We ran r2SCAN+rVV10 on triclinic F3 O3 P1 Ti1 in P-1 and found that its D_calc is 2.94 g cm⁻³, its decomposition energy (negative if stable) is 16 meV/atom and its atomization energy per atom is 5.53 eV/atom. When tetragonal Ba1 Mn1 O2 in P41212 is calculated with r2SCAN, the D_calc is 5.55 g cm⁻³, the decomposition energy (negative if stable) is 123 meV/atom and the atomization energy per atom is 5.04 eV/atom. We ran PBE on Ta5PtB2 in I4/mcm and found that its D_calc is 15.79 g cm⁻³, its decomposition energy (negative if stable) is 100 meV/atom, its atomization energy per atom is 7.86 eV/atom and its density of states at the Fermi energy is 0.58 per eV per atom. We ran r2SCAN+rVV10 on Ta2NbI7 in I4/mmm and found that its D_calc is 6.38 g cm⁻³, its decomposition energy (negative if stable) is 39 meV/atom and its atomization energy per atom is 3.90 eV/atom.